Calculated properties

Co2 Mn1 Sn1 [P4/mmm] by DFT-PBEsol => bulk modulus 190 GPa